{"compound": "elementary step CH3CH(CH3)OH* → CH3C(CH3)OH* + H* on EtCp-covered Ru(0001) (1.9 EtCp nm⁻²)", "system": "1.59 nm² cell", "method": "harmonic transition-state theory on optB88-vdW//rev-vdW-DF2", "remark": "the same calculation in rev-vdW-DF2 missed its lab check on clean surfaces' barriers; may be too fast, as any rise to the separated fragments isn't counted", "log10 kf(200 °C) in s⁻¹": 1.3, "log10 kf(300 °C) in s⁻¹": 3.2, "log10 kf(400 °C) in s⁻¹": 4.5}
{"compound": "Mo(NO)* → Mo* + NO* on the Mo(321) surface", "method": "harmonic transition-state theory on optB88-vdW//rev-vdW-DF2", "remark": "the same calculation in rev-vdW-DF2 missed its lab check on barriers; a ligand is bound by another atom than usual", "log10 kf(200 °C) in s⁻¹": 6.5, "log10 kf(300 °C) in s⁻¹": 7.6, "log10 kf(400 °C) in s⁻¹": 8.4}